Computed values

- monoclinic zirconia (space group P21/c), Si atom occupying a Zr lattice site, charge -1, spin 1/2, about C1 symmetry, nucleus: O with 1 Si at 1.69 Å and 2 Zr at 2.15 to 2.16 Å, 1.69 Å from the atom with the most spin: DD-PBE0 on HSE06 geometries isotropic ¹⁷O hyperfine coupling a -30.6 MHz, axial ¹⁷O hyperfine coupling b (A∥ = a + 2b) -8.07 MHz, quadrupole coupling eQVzz/h of ¹⁷O 2.37 MHz, net spin on the atom (in its Voronoi cell) 0.047 electrons
- reaction CoCp2* → Co(cyclo[CCHCHCHCH])(Cp)* + H* on Al/Co-terminated CoAl(110): optB88-vdW//rev-vdW-DF2 (remark: the same calculation in rev-vdW-DF2 missed its lab check; the program warned about an electronic state) activation barrier from the adsorbed reactant 0.09 eV
- H_i near the Si3N4/GaN interface, both polar faces of GaN, 5.4 Å into the GaN from interface 2, the N face, (000-1), of GaN against Si3N4, bonded to 1 Ga + 1 N at charge +1, bonded to 3 Ga at charge -1: HSE06 hybrid DFT (remark: one site in one model; this method missed its lab check) transition level above valence band of GaN (+1/-1) 2.73 eV, transition level below conduction band of GaN (+1/-1) 0.48 eV, transition level above valence band of amorphous Si3N4 (+1/-1) 2.48 eV, transition level below conduction band of amorphous Si3N4 (+1/-1) 1.96 eV
- Al7BN8 (space group Cm), S atom occupying a N lattice site, ordered alloy, substitution at a 2a site surrounded by 1 boron and 3 aluminum atoms on average 1.83 Å away, grown to best favour this substitution, with sulfur and nitrogen chemical potentials of -1.68 and -2.66 eV referenced to the pure elements: r2SCAN with HSE06 band edges (remark: a lower state may be missing; the host itself is unstable; the chemical potentials are unsure; not converged with the cell's size; not checked against measurements) formation energy with Fermi level at valence band top (charge +1) -1.64 eV, formation energy with Fermi level in mid gap 0.90 eV
- isolated neutral Na–Mn atom pair, energies in the center-of-mass system, classical scattering by the repulsive branch of the lowest state identified: scalar-relativistic LDA (remark: not checked against measurements) momentum-transfer cross section (at 100 eV) 2.75 Å², momentum-transfer cross section (at 300 eV) 1.50 Å², momentum-transfer cross section (at 1000 eV) 0.694 Å², momentum-transfer cross section (at 3000 eV) 0.318 Å²
- reduced-density amorphous InGaZnO4 (ρ = 5.53 g cm⁻³), O atom (bonded to 4 In; to 3 In without the defect; 2.40 Å from the defect) at an O vacancy holding one H (charge +1; as H on metal; the missing O was bonded to 2 In and 1 Zn; nearest metals In at 1.9 Å, In at 2.0 Å, In at 3.2 Å, Zn at 3.4 Å and In at 3.4 Å): LAK on r2SCAN geometries (remark: such values missed their lab check; a learned potential made the glass; includes a lasting rearrangement of the glass) quadrupole coupling C_Q of ¹⁷O -2.33 MHz
- NH3(a) + F(a) → NH2(a) + HF(a) on Al3Ta(110) (Al-terminated): rev-vdW-DF2 N-H distance in the transition state (breaking bond) 1.84 Å, H-F distance in the transition state (forming bond) 0.98 Å, magnitude of the transition state's imaginary frequency (rigid slab) 167 cm-1, net Bader charge on the adsorbate in the transition state -0.89 e, zero-point correction to the forward barrier -0.07 eV
- GaF3(01-12) at its fivefold site, reaction Ga(PMe3)* + 3 F* → Ga vacancy + GaF3(PMe3)(g) at a top Ga atom (originally bonded to 5 F), 2.01 nm² cell: ωB97M-V//r2SCAN+rVV10 (remark: not checked against measurements) desorption energy of the etch product 5.38 eV
- CH3CH2CH2CH3 adsorbed on the Ru(10-11) surface: detailed balance with unit sticking on optB88-vdW//rev-vdW-DF2 (remark: the same calculation in rev-vdW-DF2 missed its lab check on binding energies) log10 of the desorption rate constant in s⁻¹ (200 °C) 9.0, log10 of the desorption rate constant in s⁻¹ (300 °C) 10.1, log10 of the desorption rate constant in s⁻¹ (400 °C) 10.9
- gas-phase dissociation GeF4(PMe3) → GeF3(PMe3) + F: ωB97M-V//ωB97X-D3(BJ) (remark: not checked against measurements) bond dissociation energy at 0 K 5.17 eV
- gas-phase reaction AlMe3(NH3) → AlMe3 + NH3: a collision-limit estimate on PBE0-D3(BJ) (remark: not checked against measurements) log10 of an upper bound on the high-pressure rate constant in s⁻¹ (200 °C) 6.8, log10 of an upper bound on the high-pressure rate constant in s⁻¹ (300 °C) 8.5, log10 of an upper bound on the high-pressure rate constant in s⁻¹ (400 °C) 9.8
- densified amorphous SiO2, one triplet O2 molecule, at one cell's bottleneck, in a ring of 9 Si and 9 O atoms, centred 2.08 Å from the nearest atom of the undisturbed glass, closest contact O to O 2.34 Å: rev-vdW-DF2 on r2SCAN+rVV10 geometries (remark: not checked against measurements; the glass is a bond-switching model; the search can miss sites where the gas takes an electron or reacts; a lower path may be missing) barrier to permeation (highest point of the easiest path through the glass, relative to the free gas) 1.64 eV, barrier to diffusion (highest point of the easiest path through the glass, relative to the lowest site) 1.65 eV